DFT results

Compound; Symmetry; Theory; Result
Ba₃Sc₂O₇; #139; r2SCAN meta-GGA; "EFG tensor eigenvalue V_zz for Sc 0.62 ×10²¹ V/m²; electric field gradient asymmetry η at the scandium nucleus 0.00; Sc quadrupolar coupling constant C_Q (absolute value) 3.31 MHz; highest pure quadrupole resonance frequency of scandium 0.709 MHz"
K3Ce2NpN6; C2/m; r2SCAN meta-GGA; "EFG tensor eigenvalue V_zz for Ce 32.3 ×10²¹ V/m²; electric field gradient asymmetry η at the cerium nucleus 0.01; EFG tensor eigenvalue V_zz for Np 67.7 ×10²¹ V/m²; electric field gradient asymmetry η at the neptunium nucleus 0.01"
HfNbS₄; #10; r2SCAN+rVV10; "EFG tensor eigenvalue V_zz for Hf -8.50 ×10²¹ V/m²; electric field gradient asymmetry η at the hafnium nucleus 0.41; Hf quadrupolar coupling constant C_Q (absolute value) 693 MHz; highest pure quadrupole resonance frequency of hafnium 146 MHz; EFG tensor eigenvalue V_zz for Nb -5.02 ×10²¹ V/m²; electric field gradient asymmetry η at the niobium nucleus 0.43"
C₁₁H₁₃BrN₂O₂; #4; r2SCAN+rVV10; "EFG tensor eigenvalue V_zz for Br 8.53 ×10²¹ V/m²; electric field gradient asymmetry η at the bromine nucleus 0.87; Br quadrupolar coupling constant C_Q (absolute value) 63.6 MHz; highest pure quadrupole resonance frequency of bromine 35.6 MHz"